Calculated properties

| Formula | Symmetry | Case | Method | Remark | Result |
|---|---|---|---|---|---|
| I₄In₂Sr(100) | C2/m, No. 12 | d_slab = 12.2 Å | r2SCAN+SOC | - | valence band maximum below the vacuum level 5.8 eV |
| full-Heusler Co₂MnSi | - | sodium at the silicon position, substituted fraction x = 1/8 | r2SCAN+rVV10 | - | ΔE_sub 5.4 eV |
| Al₂GaMg₂(001) | P2/m, No. 10 | d_slab = 6.9 Å | PET-OMAD-S (machine-learned potential) | - | surface formation energy 0.9 J m-2 |
| RaAs3 | C2/m | K substituting for Ra, 1 in 8 | HSE06 | doubtful: it includes the strain energy of another functional's geometry | ΔE_sub 1.5 eV |